Simulation summary

1. CaGd<sub>4</sub>O<sub>7</sub> [C2/m, no. 12]: DFT (r2SCAN) total magnetic moment per atom 0.00 μB/atom
2. L10 NiPt [P4/mmm]: OFR2 mass density 16.32 g cm⁻³, N(E<sub>F</sub>) 1.17 per eV per atom
3. Sc4HfN5 [Immm], interstitial Co: DFT (r2SCAN) binding energy for single-Co insertion -6.24 eV, relaxation volume of one Co interstitial 15.2 Å³, total magnetic moment of the cell with one extra Co atom relative to the pristine cell 0.00 μB
4. NdZrSb [I4/mmm, no. 139]: DFT (r2SCAN) compression modulus 77 GPa
5. SrGe(PO4)2 [C2/m]: r2SCAN+rVV10 formation energy from the elements -2.60 eV/atom
6. GaTaO<sub>3</sub> [R-3, no. 148]: hybrid DFT (HSE06) theoretical energy gap 2.09 eV
7. Li<sub>2</sub>Ag<sub>2</sub>Zn [R-3m, no. 166]: r2SCAN+rVV10 compression modulus 63 GPa
8. Ir<sub>2</sub>SnSb [P-6m2, no. 187]: r2SCAN+rVV10 total magnetic moment per atom 0.00 μB/atom